Calculated properties

NiRuIr4 (space group Pmmm, #47) / DFT (r2SCAN) / Ru NQCC (absolute value): 26.0 MHz / highest ν_NQR(Ru): 7.63 MHz
C14H28CoN2O12 (space group P-1) / r2SCAN+U+rVV10 / net magnetization: 0.05 μB/atom
BaZnSiO4 (space group Cm) / DFT (r2SCAN) / Zn NQCC (absolute value): 4.62 MHz / highest ν_NQR(Zn): 1.23 MHz / EFG tensor eigenvalue Vzz for Si: -0.178 ×10²¹ V/m² / asymmetry parameter of the electric field gradient at Si: 0.25
Rb3ScF6 (rubidium hexafluoroscandate) (space group Fm-3m, #225) / DFT (r2SCAN) / E above hull: 30 meV/atom / E_coh: 4.67 eV per atom / crystal density: 3.48 g/cm3
Tm (space group Fm-3m) / DFT (r2SCAN) / ε″ (interband, 3 eV): 10 / ε″ (interband, 5 eV): 2.7
PdZnAl4 (space group I41/amd, #141) / DFT (r2SCAN) / CIE L*: 71 / a*: 3 / b*: -17 / CIE 1976 a,b chroma: 18
Tl2SeS4 (space group C2/m) / hybrid DFT (HSE06) / calculated bandgap: 0.97 eV
Ca2Zn3Al5 (space group Ibam, #72) / DFT (r2SCAN) / bulk modulus K: 66 GPa
BaCu2F7 (space group C2/c, #15) / DFT (r2SCAN) / density of states at the Fermi level: 0.13 per eV per atom
LaPd3O4 (space group Pm-3n, #223) / DFT (r2SCAN) / dip position in the reflection spectrum: 670 nm / reflectance at the dip: 28 %
LaAgSn (space group P63/mmc) / DFT (r2SCAN) / ρλ product along the least favorable axis: 123 ×10⁻¹⁶ Ω m²
Sr2Sb3 (space group P21/c, #14) / r2SCAN+rVV10 / antimony 5s occupation number per atom: 1.8 / antimony 5s band centre (filled states only, valence band top at zero): -8.98 eV / antimony 5p occupation number per atom: 4.0 / antimony 5p band centre (filled states only, valence band top at zero): -2.23 eV
Y5Zn2 (space group C2/c) / DFT (r2SCAN) / density of states at the Fermi level: 0.65 per eV per atom
Li2UZr2Se6 (space group C2/m) / DFT (r2SCAN) / dNN(Li–Se): 2.71 Å / dNN(Zr–Se): 2.73 Å / dNN(U–Se): 2.88 Å
SrMg8Al4 (space group I4/mmm, #139) / DFT (r2SCAN) / mean net atomic charge of Sr from Bader analysis: 1.23 e / mean net atomic charge of Al from Bader analysis: -2.48 e
La2Pd4Pt2B (space group I4/mmm) / DFT (r2SCAN) / DOS at the Fermi level (SOC included): 0.45 per eV per atom
Ca3Mg4Sn4 (space group Immm, #71) / DFT (r2SCAN) / ε″ (interband, 0.5 eV): 2.1 / ε″ (interband, 0.75 eV): 2.0 / ε″ (interband, 1 eV): 3.1 / ε″ (interband, 1.25 eV): 6.5 / ε″ (interband, 1.5 eV): 11 / ε″ (interband, 2 eV): 28
Ca2LaCBi (space group P4/mmm, #123) / r2SCAN+rVV10 / mean net atomic charge of Ca from Bader analysis: 1.35 e / mean net atomic charge of La from Bader analysis: 1.42 e / mean net atomic charge of C from Bader analysis: -2.16 e / mean net atomic charge of Bi from Bader analysis: -1.97 e
Sc4Hf2Zr (space group Immm) / DFT (r2SCAN) / density of states at the Fermi level: 0.82 per eV per atom
LiVSeS (space group P63mc, #186) / hybrid DFT (HSE06) / calculated bandgap: 1.39 eV
Cr6RhIr5 (space group Immm) / DFT (r2SCAN) / net magnetization: 0.00 μB/atom
Zr2WB6 (space group P6/mmm, #191) / DFT (r2SCAN) / mean net atomic charge of Zr from Bader analysis: 1.64 e / mean net atomic charge of W from Bader analysis: 0.99 e / mean net atomic charge of B from Bader analysis: -0.71 e
Sc3SnN (space group Pm-3m, #221) / DFT (r2SCAN) / plasma frequency ωp: 3.71 eV / root-mean-square Fermi velocity: 4.02 ×10⁵ m/s / product of electrical resistivity ρ and carrier mean free path λ: 14.4 ×10⁻¹⁶ Ω m²
K3TcO2(CN)4 (space group P-1) / DFT (r2SCAN) / O NQCC (absolute value): 4.58 MHz / highest ν_NQR(O): 1.37 MHz